Computed values

[DFT-PBEsol] SnGeSi (space group C2/m): smallest separation between two non-hydrogen atoms = 2.348 Å
[DFT-PBE] ordered Sn0.5Ge0.25Si0.25 (space group C2/m): smallest separation between two non-hydrogen atoms = 2.456 Å